Simulation summary

Crystal & System & Functional & Remark & log10 of the upper limit to the high-pressure-limit rate constant (s⁻¹) at 200 °C & log10 of the upper limit to the high-pressure-limit rate constant (s⁻¹) at 300 °C & log10 of the upper limit to the high-pressure-limit rate constant (s⁻¹) at 400 °C \\
\hline
gas-phase reaction HfEt2 → HfEt + Et & - & a collision-limit estimate on ωB97M-V//PBE0-D3(BJ) & not checked against measurements & -11.1 & -5.8 & -2.1 \\
gas-phase reaction [Zn(OtBu)2]2 → 2 Zn(OtBu)2 & - & a collision-limit estimate on PBE0-D3(BJ) & not checked against measurements & 1.8 & 5.1 & 7.4 \\
gas-phase reaction GaMe2Cl → GaMe2 + Cl & - & a collision-limit estimate on PBE0-D3(BJ) & not checked against measurements & -33.3 & -24.6 & -18.4 \\
gas-phase reaction Zn(OSiMe3)2 → Zn(OSiMe3) + OSiMe3 & - & a collision-limit estimate on PBE0-D3(BJ) & not checked against measurements & -26.2 & -18.3 & -12.6 \\
gas-phase reaction [SnBr2]2 → 2 SnBr2 & - & a collision-limit estimate on ωB97M-V//PBE0-D3(BJ) & not checked against measurements & 7.0 & 9.1 & 10.6 \\
gas-phase reaction SeMeF → SeMe + F & - & a collision-limit estimate on ωB97M-V//PBE0-D3(BJ) & not checked against measurements & -20.8 & -14.4 & -9.8 \\
gas-phase reaction BiMe2(nPr) → BiMe2 + nPr & - & a collision-limit estimate on ωB97M-V//PBE0-D3(BJ) & not checked against measurements & -2.7 & 1.2 & 3.9 \\
gas-phase reaction MoCl4(PMe3)2 → MoCl4(PMe3) + PMe3 & - & a collision-limit estimate on ωB97M(2)//PBE0-D3(BJ) & not checked against measurements & 3.4 & 6.0 & 7.7 \\
gas-phase reaction TeH(OEt) → TeH + OEt & - & a collision-limit estimate on r2SCAN-D4//PBE0-D3(BJ) & not checked against measurements; spin-orbit coupling is treated only roughly & -2.2 & 1.3 & 3.7 \\
gas-phase reaction Fe(Me-amd)3 → Fe(Me-amd)2 + Me-amd & Me-amd: N,N'-dimethylacetamidinato & a collision-limit estimate on PBE0-D3(BJ) & not checked against measurements; a ground state's spin is unsure & 0.0 & 3.5 & 5.9 \\
gas-phase reaction SiBr(OMe)3 → Si(OMe)3 + Br & - & a collision-limit estimate on PBE0-D3(BJ) & not checked against measurements & -29.0 & -20.9 & -15.3 \\
gas-phase reaction BCl2(NEt2) → BCl2 + NEt2 & - & a collision-limit estimate on PBE0-D3(BJ) & not checked against measurements & -35.3 & -25.6 & -18.9 \\